DFT results

YC (Cmcm) by HISS+SOC -> calculated band gap Eg 0.00 eV
BaRh3Sn2 (P6/mmm), -1% isotropic strain within the (11-20) plane by r2SCAN -> N(E) within ~0.2 eV of EF 0.316 states/eV per atom, average in-plane normal stress (+ tensile, − compressive) -2.464 GPa
KMg4Sb3 (R-3m) by MACE-MPA-0 (machine-learned potential) -> lowest zone-center optical phonon frequency (negative if imaginary) 42.90 cm^-1
Cu7PtAu (Imm2), +2.4% biaxial strain in the (100) plane by r2SCAN -> distance from Au to its farthest first-shell neighbor 2.736 Å, perpendicular strain ε⊥ along the (100) normal -2.229 %